Simulation summary

amorphous In-Zn mixed oxide with a molar In-to-Zn ratio of 2:1, In atom (with a share of the trapped electrons; neighbours O at 2.13, 2.17, 2.29 and 2.42 Å; nearest metal Zn at 2.65 Å; 2.53 Å from the defect) at interstitial H (charge -1; as a hydroxyl; nearest metals In at 2.5 Å, Zn at 2.6 Å, In at 2.7 Å, In at 2.9 Å and In at 2.9 Å) by HSE06 ΔSCF on r²SCAN geometries (remark: not checked against measurements; a learned potential made the glass; it may ionize in a larger cell; metals trap two of the electrons, and in HSE06 such forms are almost never as stable as charge +1; includes a lasting rearrangement of the glass; without the cell's charged background, about 0.2 eV higher per unit of positive charge) → core-level In 3d binding-energy shift (relative to its element's mean in the defect-free film) -0.32 eV
H at the Σ11 (113)[1-10] symmetric tilt grain boundary in fcc Rh, interstitial, 1.19 solute atoms per nm² by PBEsol + Landauer transport (remark: the same calculation in r2SCAN missed its lab check on pure metals' clean boundaries) → specific resistance added to the clean boundary's 0.003 fΩ m², specific resistance 0.205 fΩ m², mean electron reflection probability 32.5 %, Landauer conductance per area 1.586 ×10¹⁵ S/m²
c-CeO$_{2}$(110) (fluorite, Fm-3m, free-standing slab, 12 cation layers), bare by one-shot HSE06 on r²SCAN+rVV10 orbitals and geometries (remark: not checked against measurements) → surface energy (mean of both faces) 1.16 J/m2, energy relative to the bulk cubic (fluorite, Fm-3m) phase 251.8 meV per cation
bilayer of α-In2Se3 (fourfold side down) in AbBcA BaAcB stacking, sites lettered from the bottom, anions in capitals by DFT (LDA) (remark: not checked against measurements; rough, as the gap is nearly or fully closed; a layer's own planes slip at some shifts, so it may keep its form only by symmetry) → valence band maximum relative to the vacuum above -6.486 eV, conduction band minimum relative to the vacuum above -6.565 eV